Calculated properties

r2SCAN run on YTi2Ru3 (P4/mmm) finished: real dielectric function ε1(633 nm) = 9.0, imaginary part of the dielectric function at 633 nm = 35
r2SCAN run on Zr4BN2 (Cmcm) finished: real dielectric function ε1(633 nm) = 0.11, imaginary part of the dielectric function at 633 nm = 15
r2SCAN+rVV10 run on BaPtAgSb2 (P4/nmm) finished: real dielectric function ε1(633 nm) = 1.3, imaginary part of the dielectric function at 633 nm = 7.6
r2SCAN run on Ba2Sr2Pt (P4/mmm) finished: real dielectric function ε1(633 nm) = -8.4, imaginary part of the dielectric function at 633 nm = 8.1
r2SCAN run on Ba2NiCuN (P4/mmm) finished: real dielectric function ε1(633 nm) = 0.69, imaginary part of the dielectric function at 633 nm = 9.2
r2SCAN run on Ta6O (C2/m) finished: real dielectric function ε1(633 nm) = 1.5, imaginary part of the dielectric function at 633 nm = 24
r2SCAN run on Y2CoRh (P4/mmm) finished: real dielectric function ε1(633 nm) = -4.0, imaginary part of the dielectric function at 633 nm = 20
r2SCAN run on BaCu2Zn3 (P6/mmm) finished: real dielectric function ε1(633 nm) = -11, imaginary part of the dielectric function at 633 nm = 14
r2SCAN run on L21 Ni2TaAl finished: real dielectric function ε1(633 nm) = 12, imaginary part of the dielectric function at 633 nm = 12
r2SCAN run on Hf5Rh6Au (Immm) finished: real dielectric function ε1(633 nm) = 3.1, imaginary part of the dielectric function at 633 nm = 15
r2SCAN run on HfTa3C2 (P-3m1) finished: real dielectric function ε1(633 nm) = 5.6, imaginary part of the dielectric function at 633 nm = 19
r2SCAN run on Au2CuSi (Imm2) finished: real dielectric function ε1(633 nm) = -3.3, imaginary part of the dielectric function at 633 nm = 24